Simulation summary

* C20H10La2O18 (P-1, No. 2): r2SCAN+rVV10 number of electrons in occupied 2p states per C atom 2.4, centroid of the occupied C 2p PDOS (E_VBM = 0) -5.11 eV, number of electrons in occupied 2p states per O atom 4.7, centroid of the occupied O 2p PDOS (E_VBM = 0) -3.33 eV
* ZnRh3Nb2 (P4/mmm, No. 123): r²SCAN number of electrons in occupied 4d states per Nb atom 4.1, centroid of the occupied Nb 4d PDOS (E_F = 0) -2.58 eV, number of electrons in occupied 4d states per Rh atom 8.3, centroid of the occupied Rh 4d PDOS (E_F = 0) -2.81 eV, number of electrons in occupied 3d states per Zn atom 10, centroid of the occupied Zn 3d PDOS (E_F = 0) -7.07 eV